{"formula": "amorphous InGaZnO₄ cooled from the melt at 270 K/ps", "case": "In atom (bonded to 5 O; to 6 O without the defect; 2.12 Å from the defect) at an O vacancy (charge +2; the missing O was bonded to 1 In, 1 Ga and 1 Zn; nearest metals Zn at 1.7 Å, In at 2.1 Å, Ga at 2.9 Å, Zn at 3.2 Å and Zn at 3.5 Å)", "xc": "LAK on r2SCAN geometries", "remark": "such values missed their lab check, which had only other elements; a learned potential made the glass; includes a lasting rearrangement of the glass", "QCC C_Q for In-115 [MHz]": 166}
{"formula": "Si(100)-(2×1):F with one F on each dimer atom", "case": "etch step (*Si)2(*SiF)GeF + F(g) → (*Si)2GeF2 + *SiF• (F• breaking the Ge-Si dimer bond, from the Ge side; Ge in place of the reacting Si atom), 1.18 nm^2 surface supercell", "xc": "rev-vdW-DF2//r2SCAN+rVV10", "remark": "not checked against measurements", "energy of the product relative to the separated reactants [eV]": -3.34}
{"formula": "bare Ru(0001)", "case": "reaction [C4H9S]* + SiH3(NiPr2) → NiPr2* + [C4H9S]SiH3 (SiH3(NiPr2) = (diisopropylamino)silane) at a full inhibitor layer of butanethiol (bound by BuSH → C4H9S* + ½ H2; 5.7 per nm²), less one molecule per cell,, 1.57 nm² cell", "xc": "optB88-vdW//r2SCAN+rVV10", "remark": "not checked against measurements; from a constrained structure, not a true saddle", "ΔE‡ relative to the separated reactants [eV]": 3.04, "activation barrier relative to the adsorbed state [eV]": 3.80}
{"formula": "Cl-doped amorphous Ga-Zn-O (one Cl_O, Ga:Zn = 1:5)", "case": "oxygen position formerly bound to four zinc atoms at 1.96, 2.00, 2.02 and 2.03 Å, Fermi level at the bottom of the conduction band, relative to half a molecule each of Cl₂ and O₂", "xc": "HSE06", "remark": "a learned potential made the glass; not checked against measurements; one site in one model", "E_form, charge state +1 [eV]": 1.36}
{"formula": "wz-GaN:Zn,Hf with 16.7% Zn and 16.7% Hf as percentages of all cation sites", "case": "(0001) film, in-plane biaxial strain 0%, a single quasi-random Ga₃₂Zn₈Hf₈N₄₈ configuration", "xc": "LDA", "remark": "not checked against measurements", "ε⊥(0) relative to c at fixed strain": 11.03, "static dielectric constant parallel to c at constant strain, ε∥^S": 13.89}
{"formula": "clean (111) facet of Cu", "case": "reaction Hf(NMe2)4 → Hf(NMe2)3* + NMe2* (Hf(NMe2)4 = tetrakis(dimethylamido)hafnium) at a full inhibitor layer of butylphosphonic acid (bound by BuPO3H2 → PC4H10O3* + ½ H2; 5.4 per nm²), less one molecule per cell,, A = 1.48 nm², P = 10 Pa", "xc": "transition-state theory on r2SCAN+rVV10", "remark": "not checked against measurements; a surface atom is drawn up, over an unknown barrier; from a constrained structure, not a true saddle; the inhibitors move aside, over an unknown barrier; the reference layer relaxed to a lower form; with estimated vibrations", "log10 A (s⁻¹), reaction from the adsorbed state, 250 °C": 9.9, "log10 of the first-order rate constant for reaction of the adsorbed species, in s⁻¹, at 250 °C": -27.2}
{"formula": "one Rh atom on free-standing pristine monolayer 1T-PtSe2", "case": "at the transition state for passing through", "xc": "r2SCAN+rVV10", "deformation energy, E_def, of the 2D sheet [eV]": 5.51}
{"formula": "Ce-doped polar orthorhombic Hf₀.₅Zr₀.₅O₂ (Pca2₁) with Ce on 6.25% of cation sites", "case": "(001) film, in-plane biaxial strain +2%, a single quasi-random Hf₁₅Zr₁₅Ce₂O₆₄ configuration", "xc": "r2SCAN+rVV10", "density [g/cm³]": 7.944, "effective polar optical phonon frequency [cm⁻¹]": 279}